amorphous Al2O3 with 7.2 OH per nm², surface Al atom (bonded to 4 O, and to O of the adsorbate; 1.1 Å below the adsorbate-free surface's top heavy atom) beside intact adsorbed Hf(MeCp)2Me(OMe), coverage 0.45 per nm²
functional: r2SCAN ΔSCF on r2SCAN+rVV10 geometries
remark: its lab check passed, but had no case like this; one small patch, and a learned potential made the glass; the surface is metastable, as it has a lower form; a bond of the surface opens
core-level Al 2p3/2 binding-energy shift (relative to the substrate's own line): 0.28 eV
initial-state part of the Al 2p3/2 shift (relative to the substrate's own line): 0.13 eV
final-state (screening) part of the Al 2p3/2 shift (relative to the substrate's own line): 0.15 eV